DFT results

Formula; System; Method; Remark; Result
w-AlN; boron-nitrogen pair (B(Al)–N(i)), charge 0, spin 1/2, about Cs symmetry, nucleus: Al with 4 N at 1.86 to 1.88 Å, 2.93 Å from the atom with the most spin; HSE06 hybrid DFT; -; "²⁷Al nuclear quadrupole coupling constant (NQCC) 5.55 MHz; EFG asymmetry parameter η 0.04; spin density integrated over the atom's Voronoi cell 0.003 electrons; s contribution to the site's PAW-sphere spin magnetisation -0.001 electrons; net p-electron spin within the atom's projector augmented-wave sphere -0.002 electrons; d contribution to the site's PAW-sphere spin magnetisation 0.002 electrons"
corundum (Al2O3); interstitial tantalum atom (Ta(i)), charge -1, spin 1, about C1 symmetry, nucleus: Al with 6 O at 1.82 to 1.98 Å, 5.03 Å from the atom with the most spin; DD-PBE0 on HSE06 geometries; "this charge is never the stable one; the ground state is unsure"; "²⁷Al nuclear quadrupole coupling constant (NQCC) -4.22 MHz; spin density integrated over the atom's Voronoi cell 0.004 electrons"